[CCSD(T)//ωB97X-D3(BJ)] dipolar dissociation (DD) channel e⁻ + SiH3I → I⁻ + [SiH3]⁺ + e⁻ (gas phase) (remark: not checked against measurements): 0 K thermochemical threshold energy = 8.22 eV
[CCSD(T)//ωB97X-D3(BJ)] electron-attachment-induced cleavage of vapor-phase Ir(O)H into neutral IrO and the atomic hydrogen anion (remark: not checked against measurements; some of this molecule's thresholds have a large triples correction; a ground state's spin is unsure): 0 K thermochemical threshold energy = 2.41 eV
[PBE0-D3(BJ)//ωB97X-D3(BJ)] gas-phase ion-pair formation e⁻ + Cu(NMe2) → Cu⁺ + NMe2⁻ + e⁻ (remark: not checked against measurements): 0 K thermochemical threshold energy = 9.29 eV
[r2SCAN-D4//ωB97X-D3(BJ)] EI fragmentation HOCO + e⁻ → [OH]⁺ + CO + 2e⁻ (gas phase), parent molecule: hydroxyformyl radical (remark: not checked against measurements): 0 K thermochemical threshold energy = 14.41 eV
[r2SCAN-D4//ωB97X-D3(BJ)] gas-phase ion-pair formation e⁻ + MeOCH2CH2OMe → CH3OCH2CH2⁺ (rearranged) + OCH3⁻ + e⁻, parent molecule: 1,2-dimethoxyethane (remark: not checked against measurements): 0 K thermochemical threshold energy = 7.86 eV
[B2GP-PLYP-D3(BJ)//ωB97X-D3(BJ)] reaction CF3OCH3(g) + e⁻ → CF3⁺(g) + OCH3(g) + 2e⁻, parent molecule: methyl trifluoromethyl ether (remark: this method's mean absolute error is over its lab check's limit): 0 K thermochemical threshold energy = 13.43 eV
[ωB97M-V//ωB97X-D3(BJ)] F-atom loss on electron ionization of gaseous GeFCl (products: GeCl⁺ + F + 2 e⁻) (remark: not checked against measurements): 0 K thermochemical threshold energy = 12.75 eV
[PBE0-D3(BJ)//ωB97X-D3(BJ)] gas-phase ion-pair formation e⁻ + Al(nPr)Cl2 → AlCl2⁻ + nPr⁺ (rearranged) + e⁻ (remark: not checked against measurements): 0 K thermochemical threshold energy = 8.19 eV
[ωB97M-V//ωB97X-D3(BJ)] electron-attachment-induced dissociation of gaseous RhS into Rh⁻ and a neutral sulfur atom (remark: not checked against measurements; an atom's spin-orbit lowering may be too small): 0 K thermochemical threshold energy = 2.56 eV
[r2SCAN-D4//ωB97X-D3(BJ)] the gas-phase ion-pair formation e⁻ + SnOI → SnO⁺ + I⁻ + e⁻ (remark: not checked against measurements): 0 K thermochemical threshold energy = 7.56 eV
[ωB97M-V//ωB97X-D3(BJ)] gas-phase dissociative ionization e⁻ + Pd(allyl)2 → Pd(allyl)⁺ + allyl + 2 e⁻ (remark: not checked against measurements): 0 K thermochemical threshold energy = 9.20 eV
[PBE0-D3(BJ)//ωB97X-D3(BJ)] the gas-phase dissociative electron attachment e⁻ + CoBr(CO) → Co(CO)⁻ + Br (remark: not checked against measurements): 0 K thermochemical threshold energy = 3.39 eV